Q: What does rev-vdW-DF2 give for an IrRh2Zn(1 0 0) slab in #119 (5.7 Å thin film)?
A: The work function is 5.29 eV.

Task: estimate the v2-sregTM result for a CaAgGa4(1 1 0) slab in #12 (10.2 Å thin film) (remark: doubtful: the cells may differ in a second way, such as a distortion that only some of them made, so their differences needn't come from the stated change).
Answer: work function 4.09 eV

Q: What does DFT (PBEsol) give for a TaMo3(1 1 0) slab in #225 (8.9 Å thin film)?
A: The work function is 4.67 eV.

Task: estimate the TM result for the (111) surface of TaH2 in Fm-3m (15.6 Å film).
Answer: work function 4.03 eV

Q: What does r2SCAN meta-GGA give for a RuRh5Al6(0 0 1) slab in #71 (12.6 Å thin film)?
A: The work function is 4.79 eV.

Q: What does r2SCAN meta-GGA give for a (10-10)-oriented film of Y6GaAs2 (thickness t ≈ 14 Å (ordered-cell indices), La substitution at the outermost Y sites)?
A: The work function is 2.79 eV.

Task: estimate the HSE06 hybrid DFT result for Ge at the Bi position in a sheet of CuZnBi (site fraction 1/8) (remark: doubtful).
Answer: work function 4.11 eV

Task: estimate the HSE06 hybrid DFT result for a MoRuNi(0 1 0) slab in #11 (10.6 Å thin film).
Answer: work function 4.80 eV

Q: What does r2SCAN meta-GGA give for a La2AsBi(10-10) slab in #166 (7.7 Å thin film)?
A: The work function is 3.21 eV.

Task: estimate the HISS result for the (100) surface of Zr8Au in I4/mmm (14.3 Å film).
Answer: work function 3.42 eV

Q: What does DFT-LDA give for a CaMgLa2(1 1 0) slab in #99 (5.2 Å thin film)?
A: The work function is 2.88 eV.

Task: estimate the DFT-LDA result for a Pd4NiIn5(1 1 0) slab in #123 (6.8 Å thin film).
Answer: work function 4.59 eV

Task: estimate the DFT-LDA result for a MgTiIrAl(1 1 0) slab in #216 (8.8 Å thin film).
Answer: work function 4.14 eV

Task: estimate the r2SCAN meta-GGA result for a Ta2Co6B(1 1 1) slab in #225 (4.2 Å thin film) (remark: doubtful).
Answer: work function 5.00 eV

Q: What does BEEF-vdW give for a (001)-oriented film of MnAl2Ge (thickness t ≈ 8 Å (ordered-cell indices), Tl substitution at the outermost Al sites)?
A: The work function is 3.90 eV.

Task: estimate the SCAN+rVV10 result for a MgZrIrIn(1 1 0) slab in #216 (4.6 Å thin film).
Answer: work function 3.92 eV